Formula  Symmetry  Method  Ratio of absorption cross-section to particle volume for a small sphere suspended in water at wavelengths of 400 to 700 nm [μm²/μm³]  Ratio of absorption cross-section to particle volume for a small sphere suspended in water at wavelengths of 700 to 1350 nm [μm²/μm³]
CaPd15Bi4  No. 123  DFT-r2SCAN  13  4.0
TiMoP2  No. 44  DFT-r2SCAN  11  3.6
Ti4CrTc5  No. 123  DFT-r2SCAN  9.2  4.0
iodine pentachloride  No. 6  r²SCAN+rVV10  15  9.6
Ta6W5Mo  No. 71  DFT-r2SCAN  14  4.5
Ba2Te3  No. 141  r²SCAN+rVV10  5.1  25
Ca7Ni4Sn13  No. 83  DFT-r2SCAN  14  5.7
Ta2CrB6  No. 191  DFT-r2SCAN  16  4.1
ScTa5C5  No. 12  DFT-r2SCAN  13  5.9
MgNbPd4  C2/m  DFT-r2SCAN  12  5.0
YNb2Ga2  No. 139  DFT-r2SCAN  11  7.9
SrRhPdGa2  No. 129  DFT-r2SCAN  25  5.0
LaY2Mg3RhIr2  Amm2  DFT-r2SCAN  15  4.7
Sc4CuGaAl2  No. 166  DFT-r2SCAN  15  3.9
Cu3MgCo4O12  No. 204  r²SCAN+U  9.2  2.2
LaIrIn  No. 62  DFT-r2SCAN  14  5.3